Calculated properties

Calculations on a free-standing (110) film of 7 cation layers cut from zinc blende (F-43m) GaN (indexed on a 4.5 × 4.5 × 4.5 Å cell, bare) with r²SCAN+rVV10 (remark: not checked against measurements) yield a ⟨M–N⟩ bond length of 3-coordinated surface N atoms of 1.88 Å and an avg. Bader charge of surface N (CN = 3) of -1.52 e.
With r²SCAN+rVV10, we obtain for a freestanding (0001)-oriented film of wurtzite AlN (P63mc, 6 cation layers thick) (2×2 supercell, 3 NH2⁻ adsorbed on the positive surface and as many H⁺ on the negative surface per 33 Å² cell) (remark: not checked against measurements) an avg. N bond length (N CN = 3, negative polar face) of 1.81 Å, an average Bader charge of N bonded to 3 cations at the negative polar face of -2.36 e, a mean length of the bonds from NH to its 3 coordinating metal ions at the negative polar termination of 1.90 Å and a mean Bader charge on NH bonded to 3 cations at the negative polar face of -1.63 e.